Calculated properties

When tungsten at the hafnium position neighboring a missing hafnium atom in baddeleyite-type HfO₂ (net magnetization 0 μB (q = 0), 1 μB (q = -1)) is calculated with r2SCAN (remark: one charge is never the lowest (negative U); one vibration describes it poorly; from an extrapolated curve; such values missed their lab check), the Huang–Rhys S of the final charge state 0 after a vertical transition at the geometry of charge state -1 is 44.
We ran LAK on r²SCAN geometries on an In atom (bonded to 6 O at 2.07 to 2.35 Å) in amorphous In-Ga-O with In:Ga = 1:2 (quenched sample no. 8, free of defects) (remark: such values missed their lab check, which had only other elements; a learned potential made the glass; the sign means little, as η is near 1) and found that its C_Q(¹¹⁵In) is 237 MHz.
When solute Zn atoms in W₂C (P-31m, No. 162) (chemical potentials bounded by the elemental phases or spontaneous vacancy formation, competing compounds not considered) is calculated with PBEsol on r²SCAN geometries (remark: the same calculation in r2SCAN missed its lab check), the equilibrium activation energy for diffusion by the W vacancy mechanism, relative to its most stable site (W-rich limit) is 4.57 eV and the activation energy for W-vacancy-mediated diffusion at equilibrium under C-rich conditions, referenced to the most stable site is 4.47 eV.
We ran RPBE//r²SCAN+rVV10 on the reaction O-H* + O-La(OH)2* → (O)2La(OH)* + H2O (condensation; following O-H* + LaCp3 → O-La(C5H5)2* + CpH and then O-La(C5H5)2* + H2O → O-La(C5H5)(OH)* + CpH and then O-La(C5H5)(OH)* + H2O → O-La(OH)2* + CpH; the grafted La is bonded to one O and two OH of the surface) on hydroxylated hexagonal La₂O₃(0001) at a coverage of 10.0 OH per nm² (periodic surface cell, 1.20 nm²) (remark: not checked against measurements) and found that its E_act is 0.48 eV, its reverse barrier height with respect to the products in their adsorbed state is -0.04 eV and its energetic span δE, max(Ej − Ei) with state j after state i, desorption included is 0.96 eV.
When an O atom (bonded to 3 Ga; 2.78 Å from the defect) at interstitial H (charge -1; as H on metal; nearest metals Ga at 1.6 Å, Ga at 1.8 Å, Ga at 2.8 Å, Ga at 2.9 Å and Ga at 3.0 Å) in Ga₂O₃ in the amorphous phase is calculated with LAK on r²SCAN geometries (remark: such values missed their lab check; a learned potential made the glass; usually not the lowest form at this charge), the C_Q(¹⁷O) is 5.27 MHz.
When the reaction Ru(cymene)(tmm)* → Ru(CH2C(CH)CH2)(cymene)* + H* on Ru(0001) precovered with 7.5 CO per nm² (1.59 nm² cell, cymene: p-cymene, tmm: trimethylenemethane) is calculated with optB88-vdW//rev-vdW-DF2 (remark: the same calculation in rev-vdW-DF2 missed its lab check on clean surfaces' barriers; a lower path may have been missed), the intrinsic activation energy of the surface step, from the adsorbed reactant is 0.40 eV.
When thermal ALD of CuAl on Al/Cu-terminated η2-CuAl(001) (axes b < c < a) from Cu(hfac)2, then Al(CH3)3 (doses: 10 Pa for 2 s then 100 Pa for 10 s, with 5 s purges, hfac: hexafluoroacetylacetonate) is calculated with a mean-field microkinetic model on r²SCAN+rVV10//rev-vdW-DF2 (worse than guessing on published processes) (remark: this model missed its lab check; the precursor already loosens a ligand as it lands; the model has no sink for the precursor's carbon, so any that stays limits growth; saturation is unsure, as dense layers rebuild the surface; no growth of CuAl, with solid Al2O3 favoured; that may be false, as this functional puts deposition too far uphill), the net Al growth per cycle at 100 °C is 0.00 atoms/nm², the net Cu growth per cycle at 100 °C is 0.00 atoms/nm², the net Al growth per cycle at 200 °C is 0.00 atoms/nm² and the net Cu growth per cycle at 200 °C is 0.00 atoms/nm².
We ran r²SCAN+rVV10 on the band of the C-C stretch of CH3 bonded to C (mixed with the O-C stretch of CH bonded to two C and O; the lower in wavenumber of 2 such; one mode per cell) at the reacting site after the step O-AlMe(OiPr)* + H2O → O-Al(OH)(OiPr)* + CH4 (earlier: AlMe2(OiPr) monomer binds at O-H and loses Me as CH4) on InGaZnO₄ (amorphous, surface OH: 6.9 nm⁻²) (supercell cross-section 1.2 nm²) (remark: such values missed their lab check in r2SCAN+rVV10; one small patch, and a learned potential made the glass; the product may have lower forms) and found that its harm. freq. is 841 cm⁻¹ and its harmonic wavenumber ν̃ of the deuterated analogue (D instead of H) is 730 cm⁻¹.
We ran r2SCAN on transgranular (lattice) diffusion of Be in fcc Rh (remark: this method missed its lab check) and found that its activation energy for diffusion (including any defect formation energy) is 3.01 eV.
When the reaction Mo((CH3)3CN)2(N(CH3)2)2* → Mo(CH3C(CH2)(CH3)N)((CH3)3CN)(N(CH3)2)2* + H* on Si-terminated tetragonal MoSi2(112) precovered with 2.4 N(CH3)2 per nm² (cell cross-section 1.65 nm^2) is calculated with optB88-vdW//rev-vdW-DF2 (remark: the same calculation in rev-vdW-DF2 missed its lab check on clean surfaces' barriers; the layer rearranges into a higher form than its reference, and a lower one may exist), the intrinsic activation energy of the surface step, from the adsorbed reactant is 1.88 eV and the ETS relative to the gas-phase reactant is -0.58 eV.
When calcium at the aluminum position neighboring zinc at the aluminum position in w-AlN (lowest-energy configuration for each charge state) is calculated with DD-r²SCAN (remark: the spin is unsure; not checked against measurements), the lowest principal value of the force dipole tensor at defect charge q = +1, Fermi level at the top of the valence band (positive when it dilates the crystal) is 19.7 eV, the intermediate principal value of the elastic dipole tensor (positive = expansive) for charge state +1, Fermi level at the VBM is 21.2 eV and the largest principal value of the elastic dipole tensor in charge state +1 with the Fermi level at the VBM (positive for lattice expansion) is 24.3 eV.
When the ligand transfer F* + BBr3 → Br* + BFBr2, which hands Br to a top Si atom (originally bonded to 3 O and 1 F) on amorphous SiO2 with 4.1 F per nm² (1.45 nm² cell) is calculated with transition-state theory on rev-vdW-DF2//r²SCAN+rVV10 (remark: r2SCAN+rVV10 missed its lab check on barriers; one patch of a glass that a learned potential made; the surface is metastable, as it has a lower form), the log10 r (r in s⁻¹ per free site) from the gas phase at 1 Torr, 150 °C is -13.4, the log10 r (r in s⁻¹ per free site) from the gas phase at 1 Torr, 250 °C is -10.8, the log10 r (r in s⁻¹ per free site) from the gas phase at 1 Torr, 350 °C is -9.0, the log10 of the rate coefficient in s⁻¹ for crossing the activation barrier from the adsorbed state, 150 °C is -6.1, the log10 of the rate coefficient in s⁻¹ for crossing the activation barrier from the adsorbed state, 250 °C is -2.7 and the log10 of the rate coefficient in s⁻¹ for crossing the activation barrier from the adsorbed state, 350 °C is -0.4.
When Al(CH₃)₃ adsorbed on Mo(110) with a precoverage of 2.9 (CH₃)₃CN nm⁻² (cell cross-section 1.75 nm^2) is calculated with RPBE//rev-vdW-DF2 (remark: the same calculation in rev-vdW-DF2 missed its lab check on clean surfaces; an adsorbed state may be short-lived), the ΔE_ads (negative for stable adsorption) is 1.73 eV.
We ran r2SCAN on Li migration by the vacancy mechanism in MgO (Fm-3m) (path: the lowest for long-range travel, on Mg's site, paired with a vacancy of Mg, charge -3) (remark: the pair may not be bound; not checked against measurements) and found that its migration energy barrier is 1.45 eV.
When the etch step (*Si)2(*SiH)Si• + HBr(g) → (*Si)2(*SiH)SiBr + H(g) (the dangling bond taking Br from HBr) on dimerized Si(100)-(2×1) with one terminal Si-H bond per dimer atom (supercell cross-section 1.18 nm²) is calculated with HSE06-D3(BJ)//r²SCAN+rVV10 with a ωB97M-V cluster correction (remark: r2SCAN+rVV10 missed its lab check on barriers; semilocal DFT tends to lower or remove radicals' barriers), the forward barrier from the adsorbed state is 0.61 eV, the transition-state energy minus the sum of the isolated reactant energies is 0.47 eV, the energy barrier for the back reaction from the adsorbed product complex is 0.24 eV and the maximum energy increase from any state to any later state along the reaction path, counting desorption is 0.61 eV.
When a Si atom (bonded to 2 O at 1.60 to 1.75 Å and 2 N at 1.67 Å; 1.6 Å from the defect's centre; 1.0 Å into the amorphous Si4O5N2 from the interface) at an N vacancy (charge +1; 0.4 Å into the amorphous Si4O5N2 from the interface) in a stack of Si4O5N2 on Si(001) is calculated with HSE06 (remark: one small model of the interface; atoms move off their sites), the ground-state Si partial charge from intrinsic atomic orbitals is 1.64 e.